First-principles data

SnMoTe4 [P-6m2] / HSE / density of states within about 0.2 eV of the Fermi level: 0.283 states/eV per atom
As$_{5}$P$_{3}$ [P3m1], under uniaxial strain of +1% in the [11$\bar{2}$0] direction / vdW-DF-cx / density of states within about 0.2 eV of the Fermi level: 0.163 states/eV per atom / energy relative to the unstrained cell: 0.739 meV/atom / uniaxial stress, positive in tension: 1.043 GPa